Simulation summary

Co (space group Fm-3m), Mn on Co's site
functional: RPBE
local magnetic moment on the solute atom: 3.0 μB
defect-induced magnetic moment change ΔM: 1.2 μB

Au (space group Fm-3m, No. 225), vacancy–manganese defect pair (VAu–MnAu), ground-state configuration along the migration path
functional: RPBE
local magnetic moment on the solute atom: 4.2 μB
defect-induced magnetic moment change ΔM: 4.7 μB

α-Ti, vacancy–magnesium defect pair (VTi–MgTi), ground-state configuration along the migration path
functional: DFT-PBEsol
local magnetic moment on the solute atom: 0.0 μB
defect-induced magnetic moment change ΔM: 0.0 μB